DFT results

formula; space group; method; result
lanthanum rhodium antimonide (LaRhSb); Pnma, No. 62; r²SCAN; "EFG tensor eigenvalue V_zz for La 3.02 ×10²¹ V/m²; asymmetry parameter of the electric field gradient at La 0.03; unsigned quadrupole coupling constant (QCC) of La 15.0 MHz; highest NQR transition frequency for La 3.22 MHz; EFG tensor eigenvalue V_zz for Rh 4.46 ×10²¹ V/m²; asymmetry parameter of the electric field gradient at Rh 0.71"
barium yttrium selenide (BaY2Se4); Pnma, No. 62; r2SCAN+rVV10 shifted to the HSE06 gap; "a-axis refractive index at 589 nm 2.61; refractive index n_b at 589 nm 2.67; refractive index at 589 nm for light polarized along c 2.66"
calcium chromium titanium oxide (Ca2CrTiO6); P21/c, No. 14; r2SCAN+U; magnetic moment at the Cr site 1.68 μB
manganese iron oxide (Mn3Fe2O8); C2/m, No. 12; r2SCAN+U; "electron effective mass at 23° from c* 1.4 m0; electron effective mass along [010] 1.4 m0; m_e* along [10−1] 1.6 m0"